Simulation summary

NbTaO$_5$ (Pmn2$_1$) by DFT-PBE => lattice constant a 3.860 Å, lattice constant b 3.948 Å, lattice constant c 13.06 Å, density 5.903 g/cm³, mean distance to the nearest neighbour 1.887 Å
ZrCrGe2 (Immm) by DFT-PBE => lattice constant a 5.261 Å, lattice constant b 8.197 Å, lattice constant c 17.88 Å
TiTa2NbC4 (P2/m), +0.8% uniaxial strain along [010] by DFT-PBE => lattice constant a 5.438 Å, lattice constant b 3.171 Å, lattice constant c 5.444 Å, density 10.34 g/cm³, mean distance to the nearest neighbour 2.218 Å, shortest distance from C to its first shell of neighbours 2.210 Å
titanium aluminide (P$\bar{6}$m2) by DFT-PBE => lattice constant a 2.880 Å, lattice constant c 4.647 Å, density 3.722 g/cm³, mean distance to the nearest neighbour 2.857 Å, shortest distance from Al to another atom 2.857 Å [measured: TiAl (P4/mmm): density = 3.9 g/cm³]
rhenium hexachloride (R$\bar{3}$), -3% uniaxial strain along [0001] by r2SCAN+rVV10 => lattice constant a 5.970 Å, lattice constant c 15.76 Å, density 4.086 g/cm³, mean distance to the nearest neighbour 2.282 Å, shortest distance from Cl to its first shell of neighbours 2.282 Å, longest distance from Cl to its first shell of neighbours 2.282 Å
ReMo$_3$S$_8$ (P$\bar{6}$m2) by PBE+D3(BJ) => lattice constant a 3.147 Å, lattice constant c 24.02 Å, density 5.888 g/cm³, mean distance to the nearest neighbour 2.398 Å, shortest distance from Mo to its first shell of neighbours 2.399 Å, longest distance from Mo to its first shell of neighbours 2.401 Å
GeSiO$_4$ (Cmmm), +3% uniaxial strain along [100] by DFT-r2SCAN => lattice constant a 6.229 Å, lattice constant b 6.130 Å, lattice constant c 2.749 Å, density 5.212 g/cm³, mean distance to the nearest neighbour 1.820 Å, shortest distance from Si to its first shell of neighbours 1.781 Å
NiAuO$_2$ (P6$_3$/mmc), +1.5% uniaxial strain along [1-100] by DFT-PBEsol => lattice constant a 2.950 Å, lattice constant c 12.02 Å, density 10.66 g/cm³, mean distance to the nearest neighbour 1.964 Å, shortest distance from Au to its first shell of neighbours 2.045 Å, longest distance from Au to its first shell of neighbours 2.045 Å